Computed values

Within PBE+U, orthorhombic Cu3AsP2Cl2 [Fmm2, #42] (under an applied pressure of 1.5 GPa) is found to have a density of states within about 0.2 eV of the Fermi level of 0.338 states/eV per atom.
Within PBE, a 2D form of SnBiSbSe4 (remark: doubtful) is found to have an electron affinity of 5.0 eV.
tetragonal Rb2KNbO8 [I-42m, #121] was studied in MACE-MPA-0 (machine-learned potential), where its shear modulus (Hill average) equals 15.67 GPa, its Young's modulus (Hill average) equals 41.21 GPa, its elastic constant C11 equals 70.75 GPa, its elastic constant C12 equals 26.21 GPa, its elastic constant C13 equals 24.57 GPa and its elastic constant C33 equals 48.31 GPa.
low clinoenstatite magnesium metasilicate (biaxially strained by +0.8% in the (010) plane) was studied in r2SCAN (remark: doubtful), where its hole mass (harmonic mean over directions) equals 6.225 m_e.
tetragonal In5AlP6 [P-4m2, #115] was studied in MACE-MPA-0 (machine-learned potential), where its elastic constant C44 equals 42.83 GPa, its Poisson's ratio (Hill average) equals 0.313, its Vickers hardness (empirical estimate) equals 4.670 GPa, its longitudinal speed of sound in a polycrystal equals 5.171 km/s, its transverse speed of sound in a polycrystal equals 2.696 km/s and its elastic Debye temperature equals 304.7 K.
Within RPBE, rhombohedral Ti2NP [R-3m, #166] is found to have a density of states within about 0.2 eV of the Fermi level of 0.409 states/eV per atom and a mean Fermi velocity of 2.778 10⁵ m/s.
CoNiGe [P3m1] (on the lattice of PdNiGe) was studied in WC, where its magnetic moment equals 0.3 μB/atom.
CaZn2 [Imma] (at 3 GPa) was studied in PET-MAD-S 1.6 (machine-learned potential), where its volume equals 19 Å³/atom.
Within PET-MAD-S 1.6 (machine-learned potential), orthorhombic Y2InN3 [Immm, #71] is found to have a lowest optical phonon at the zone centre (negative if imaginary) of 109.0 cm⁻¹.
rhombohedral NiAgCu2 [R3m, #160] was studied in EAM (force field), where its lowest optical phonon at the zone centre (negative if imaginary) equals 53.61 cm⁻¹.
Within MACE-MPA-0 (machine-learned potential), monoclinic Na2SnCAsO7 [P2_1/m, #11] is found to have a volume of 15 Å³/atom.
Within MACE-MPA-0 (machine-learned potential), monoclinic Ti3NbB4 [Pm, #6] (-3.6% biaxial (010) strain at constant perpendicular cell length) is found to have an energy relative to the unstrained cell of 51.66 meV/atom and a mean in-plane stress, positive in tension of -23.30 GPa.